Calculations on [Hf(C₈H₄O₄)(OH)₂(H₂O)₃]⁰(aq) (distorted pentagonal bipyramidal, singlet, ligand bound by 2 carboxyl O; ligand, in any protonation state: phthalate) with B3LYP-D4/C-PCM with no outer waters yield a shortest bond length from Hf to the ligand's carboxyl O of 2.135 Å, a longest bond length from Hf to the ligand's carboxyl O of 2.170 Å, a shortest bond length from Hf to hydroxide of 2.000 Å, a longest bond length from Hf to hydroxide of 2.040 Å, a shortest bond length from Hf to water of 2.308 Å and a longest bond length from Hf to water of 2.345 Å.